bare Ru(0001), reaction Mo(NtBu)2(NMe2)2 → Mo(NtBu)(NMe2)2* + NtBu* (Mo(NtBu)2(NMe2)2 = bis(tert-butylimido)bis(dimethylamido)molybdenum), 1.57 nm² cell, gas at 10 Pa
functional: transition-state theory on rev-vdW-DF2//r²SCAN+rVV10
remark: this method missed its lab check on sticking probabilities; other bonds change too; with estimated vibrations
log10 of the net turnover frequency in s⁻¹ at 150 °C, neglecting competing reactions: 4.2
log10 of the net turnover frequency in s⁻¹ at 250 °C, neglecting competing reactions: 4.1
log10 of the net turnover frequency in s⁻¹ at 350 °C, neglecting competing reactions: 4.1
log10 of the net turnover frequency in s⁻¹ at 450 °C, neglecting competing reactions: 4.0

amorphous Si3N4 with 4.3 NH2 and 4.3 NH per nm², reaction C6H5S* + H* → PhSH at a full inhibitor layer of benzenethiol (bound by PhSH + NH2* → C6H5S* + NH3; 3.4 per nm²), 1.16 nm² cell
functional: transition-state theory on HSE06-D3(BJ)//r²SCAN+rVV10
remark: r2SCAN+rVV10 missed its lab check on layers' densities and losses; from a constrained structure, not a true saddle; its edge-sharing tetrahedra may be unusually reactive; one patch of a glass that a learned potential made; the loss may only thin the layer; the slab has a lower form; with estimated vibrations
log10 of the net turnover frequency in s⁻¹ at 150 °C, neglecting competing reactions: -28.1
log10 of the net turnover frequency in s⁻¹ at 250 °C, neglecting competing reactions: -19.2
log10 of the net turnover frequency in s⁻¹ at 350 °C, neglecting competing reactions: -13.1
log10 of the net turnover frequency in s⁻¹ at 450 °C, neglecting competing reactions: -8.8